First-principles data

TiWPtAl3 (Amm2), -3% uniaxial strain along [010] / HSE06 hybrid DFT / volume 14.9 Å³ per atom
In4Ga2N5As (P3m1) / HSE06 hybrid DFT / density of states within about 0.4 eV of the Fermi level 0.092 states/eV per atom